First-principles data

LAK on r2SCAN geometries predicts that a Zn atom (bonded to 6 O; to 5 O without the defect; 3.22 Å from the defect) at an O vacancy holding one H (charge +1; as H on metal; the missing O was bonded to 1 In, 1 Ga and 2 Zn; nearest metals Ga at 1.9 Å, Zn at 2.3 Å, Zn at 2.4 Å, In at 2.5 Å and Zn at 3.2 Å) in InGaZnO₄ in the amorphous state (remark: such values missed their lab check; a learned potential made the glass) has a ⁶⁷Zn C_Q of -11.5 MHz.
HSE06 on r2SCAN geometries predicts that a Zn atom (bonded to 4 O; 2.82 Å from the defect) at interstitial H (charge -1; as H on metal; nearest metals Zn at 1.7 Å, In at 1.9 Å, Zn at 2.6 Å, Zn at 2.8 Å and Zn at 3.2 Å) in amorphous indium zinc oxide with an atomic In:Zn ratio of 1:3 (remark: such values missed their lab check; a learned potential made the glass; usually not the lowest form at this charge) has a ⁶⁷Zn C_Q of 25.9 MHz.
HSE06 on r2SCAN geometries predicts that a Zn atom (bonded to 4 O; 3.22 Å from the defect) at interstitial H (charge -1; as a hydroxyl; nearest metals Zn at 2.4 Å, Ga at 2.5 Å, Zn at 2.6 Å, In at 2.8 Å and In at 3.0 Å) in a-In–Ga–Zn–O with cation ratio In:Ga:Zn = 5:1:6 (remark: such values missed their lab check; a learned potential made the glass; it may ionize in a larger cell; metals trap two of the electrons, and in HSE06 such forms are almost never as stable as charge +1) has a ⁶⁷Zn C_Q of 29.2 MHz.
r2SCAN predicts that a Zn atom (bonded to 4 O; 3.95 Å from the defect) at an O vacancy holding one H (charge -1; as H on metal; the missing O was bonded to 2 Ga and 1 Zn; nearest metals Ga at 1.6 Å, Zn at 2.0 Å, In at 3.0 Å, Zn at 3.2 Å and Zn at 3.4 Å) in a-In–Ga–Zn–O with cation ratio In:Ga:Zn = 1:1:2 (remark: such values missed their lab check; a learned potential made the glass; it may ionize in a larger cell; metals trap two of the electrons, and in HSE06 such forms are almost never as stable as charge +1; includes a lasting rearrangement of the glass) has a ⁶⁷Zn C_Q of -15.5 MHz and an asymmetry η_Q of the quadrupole coupling tensor of 0.56.
HSE06 on r2SCAN geometries gives a Zn atom (bonded to 4 O; 3.96 Å from the defect) at an O vacancy holding one H (charge +1; as H on metal; the missing O was bonded to 1 Ga and 3 Zn; nearest metals Zn at 1.7 Å, Zn at 1.8 Å, Zn at 2.6 Å, Ga at 3.2 Å and Ga at 3.2 Å) in amorphous gallium zinc oxide with an atomic Ga:Zn ratio of 1:1 (remark: such values missed their lab check; a learned potential made the glass; includes a lasting rearrangement of the glass) a ⁶⁷Zn C_Q of 18.2 MHz.
HSE06 on r2SCAN geometries gives a Zn atom (bonded to 4 O; 3.10 Å from the defect) at an O vacancy holding one H (charge +1; as H on metal; the missing O was bonded to 3 In; nearest metals In at 2.0 Å, In at 2.2 Å, In at 2.2 Å, Ga at 3.0 Å and Zn at 3.1 Å) in a-In–Ga–Zn–O with cation ratio In:Ga:Zn = 4:2:3 (remark: such values missed their lab check; a learned potential made the glass) a ⁶⁷Zn C_Q of 21.8 MHz.
r2SCAN gives a Zn atom (bonded to 4 O; 2.23 Å from the defect) at interstitial H (charge -1; as a hydroxyl; nearest metals Zn at 2.2 Å, Ga at 2.5 Å, Ga at 2.7 Å, In at 2.8 Å and Ga at 3.0 Å) in a-In–Ga–Zn–O with cation ratio In:Ga:Zn = 1:3:2 (remark: such values missed their lab check; a learned potential made the glass; it may ionize in a larger cell; metals trap two of the electrons, and in HSE06 such forms are almost never as stable as charge +1; includes a lasting rearrangement of the glass) a ⁶⁷Zn C_Q of 28.8 MHz and an asymmetry η_Q of the quadrupole coupling tensor of 0.67.
LAK on r2SCAN geometries predicts that a Zn atom (bonded to 5 O; 3.29 Å from the defect) at an O vacancy holding one H (charge +1; as H on metal; the missing O was bonded to 1 In, 1 Ga and 1 Zn; nearest metals Ga at 2.0 Å, Zn at 2.3 Å, In at 2.7 Å, Zn at 3.3 Å and Zn at 3.5 Å) in a-In–Ga–Zn–O with cation ratio In:Ga:Zn = 1:3:6 (remark: such values missed their lab check; a learned potential made the glass; includes a lasting rearrangement of the glass; the sign means little, as η is near 1) has a ⁶⁷Zn C_Q of 13.6 MHz.